Computed values

compound & case & functional & remark & coating-induced spin moment change of the ferromagnetic slab [μB per molecule] \\
\hline
clean Co(0001) & ordered monolayer of the phosphonic acid C8H19O3P (R-PO(OH)2 → RPO3* + H2, R = octyl), packing density 4.76 molecules/nm², 1 per supercell & BEEF-vdW on rev-vdW-DF2 geometries & not checked against measurements; uncertain by about 0.2 μB & 0.6 \\